Simulation summary

According to DFT-r2SCAN, CLuPtY2 [Cmcm] (remark: the magnetic order is undecided) has a largest atomic moment of 0.03 μB, a magnetisation of 0.03 T and a size of the spin polarisation at Fermi level of 4 %.
According to DFT-r2SCAN, PrTh3Al8 [Pmmn] (remark: 4f moments left out) has a largest atomic moment of 0.21 μB, a magnetisation of 0.01 T and a size of the spin polarisation at Fermi level of 15 %.
According to r²SCAN+U, AsNb7NiO32V7 [P1] (remark: the magnetic order is undecided) has a largest atomic moment of 1.67 μB, a magnetisation of 0.16 T and a lead of parallel spins over the best other order of -12 meV per magnetic atom.
According to DFT-r2SCAN, WCo [P63/mmc] (remark: the magnetic order is undecided) has a largest atomic moment of 0.73 μB, a magnetisation of 0.00 T, a size of the spin polarisation at Fermi level of 0.00 % and a lead of parallel spins over the best other order of -1 meV per magnetic atom.
According to r²SCAN+rVV10, BaLa3Sb3 [R3c] (remark: the magnetic order is undecided) has a largest atomic moment of 0.08 μB, a magnetisation of 0.03 T, a size of the spin polarisation at Fermi level of 1 % and a lead of parallel spins over the best other order of 0.0 meV per magnetic atom.
According to DFT-r2SCAN, Mn5Al8 [C2/m] has a largest atomic moment of 2.95 μB, a magnetisation of 0.00 T, a size of the spin polarisation at Fermi level of 0.00 % and a lead of parallel spins over the best other order of -64 meV per magnetic atom.
At the DFT-r2SCAN level, NaYMnO4 [Pbcm] (remark: the magnetic order is undecided) shows a largest atomic moment of 2.26 μB, a magnetisation of 0.43 T and a lead of parallel spins over the best other order of 0.0 meV per magnetic atom.
At the r²SCAN+rVV10 level, Mo8S15Tc [P3m1] shows a largest atomic moment of 2.67 μB, a magnetisation of 0.00 T and a lead of parallel spins over the best other order of -24 meV per magnetic atom.
At the r²SCAN+rVV10 level, SbTe2Ti2 [P63/mmc] shows a largest atomic moment of 0.32 μB, a magnetisation of 0.00 T, a size of the spin polarisation at Fermi level of 0.00 % and a lead of parallel spins over the best other order of -5 meV per magnetic atom.
At the r²SCAN+U level, Mn15O16 [Pmm2] shows a largest atomic moment of 4.19 μB, a magnetisation of 0.00 T, a size of the spin polarisation at Fermi level of 0.00 % and a lead of parallel spins over the best other order of -38 meV per magnetic atom.
At the DFT-r2SCAN level, Ca9Mo2O9 [I4/mmm] shows a largest atomic moment of 0.59 μB, a magnetisation of 0.00 T and a lead of parallel spins over the best other order of -19.1 meV per magnetic atom.
According to r²SCAN+U, Ca2Fe2O5 [R-3m] has a largest atomic moment of 3.70 μB, a magnetisation of 0.00 T and a lead of parallel spins over the best other order of -123 meV per magnetic atom. Measurements on Ca2Fe2O5 (Pnma) find an ordered moment of 4.5 μB (for Fe, 4.2 K).
At the r²SCAN+U level, Ce12CsO24 [P2/m] (remark: the magnetic order is undecided) shows a largest atomic moment of 0.46 μB, a magnetisation of 0.02 T, a size of the spin polarisation at Fermi level of 100 % and a lead of parallel spins over the best other order of 0.0 meV per magnetic atom.
At the DFT-r2SCAN level, Co6PbSc12 [Im-3] shows a largest atomic moment of 0.67 μB, a magnetisation of 0.01 T, a size of the spin polarisation at Fermi level of 13 % and a lead of parallel spins over the best other order of 5 meV per magnetic atom.
According to DFT-r2SCAN, Ti5Rh8Ga3 [Cm] (remark: the magnetic order is undecided) has a largest atomic moment of 0.19 μB, a magnetisation of 0.00 T, a size of the spin polarisation at Fermi level of 0.00 % and a lead of parallel spins over the best other order of -3.3 meV per magnetic atom.
According to DFT-r2SCAN, CsTi3O6 [Cm] (remark: the magnetic order is undecided) has a largest atomic moment of 0.36 μB, a magnetisation of 0.07 T and a lead of parallel spins over the best other order of 0.0 meV per magnetic atom.